DFT results

[HSE06 on r²SCAN geometries] InGaZnO4 (amorphous, low density, 5.24 g/cm³), O atom (of those within 4 Å) whose 1s level changes most at an O vacancy holding one H (charge +1) (remark: such values missed their lab check; a learned potential made the glass; some sites aren't minima in HSE06; some sites include a lasting rearrangement of the glass): size of the quadrupole coupling C_Q of ¹⁷O (mean over 24 sites) = 4.45 MHz, size of the quadrupole coupling C_Q of ¹⁷O (lowest of 24 sites) = 2.05 MHz, size of the quadrupole coupling C_Q of ¹⁷O (highest of 24 sites) = 6.90 MHz, scatter (1σ) of the size of the quadrupole coupling C_Q of ¹⁷O (over 24 sites) = 1.27 MHz, size of the quadrupole coupling C_Q of ¹⁷O (mean over the 5 sites where it's bonded to 1 Ga and 2 Zn) = 5.01 MHz, size of the quadrupole coupling C_Q of ¹⁷O (mean over the 6 sites where it's bonded to 1 In, 1 Ga and 1 Zn) = 5.23 MHz